Calculated properties

Formula & Symmetry & Case & Method & Seebeck coefficient at 300 K (doping 1e+18 per cm³) [μV/K] & Seebeck coefficient at 300 K (doping 1e+19 per cm³) [μV/K] & Seebeck coefficient at 300 K (doping 1e+20 per cm³) [μV/K] & Seebeck coefficient at 300 K (doping 1e+21 per cm³) [μV/K] \\
\hline
InSbSe2 & R-3m & holes & HSE06 with spin–orbit coupling & -1 & 13 & 77 & 38 \\